{"formula": "theta-Al₂O₃", "xc": "HSE06+D3(BJ)", "calculated bandgap [eV]": 6.27, "experimental value": "band gap 7.4 eV (θ)"}